Computed values

LaNiPdSn2 in P4/nmm / DFT (r2SCAN) / bulk modulus 101 GPa